DFT results

r2SCAN predicts that Sc6C2ON2 in C2/m, No. 12 has a shear modulus of elasticity of 122 GPa, an E of 290 GPa, a transverse contraction ratio of 0.19, a ρ of 3.89 g/cm³, a hydrostatic bulk modulus of 154 GPa and a universal anisotropy index A^U of 0.06.